{"compound": "a-InGaZnO (In:Ga:Zn = 2:1:2)", "system": "O atom (bonded to 2 Ga and 1 Zn; 2.66 Å from the defect) at an O vacancy holding one H (charge -1; as H on metal; the missing O was bonded to 3 In and 1 Ga; nearest metals Ga at 1.8 Å, In at 2.2 Å, In at 2.4 Å, In at 2.5 Å and Ga at 3.4 Å)", "method": "HSE06 on r2SCAN geometries", "remark": "such values missed their lab check; a learned potential made the glass; it may ionize in a larger cell; metals trap two of the electrons, and in HSE06 such forms are almost never as stable as charge +1", "C_Q (e²qQ/h) of ¹⁷O [MHz]": 4.76}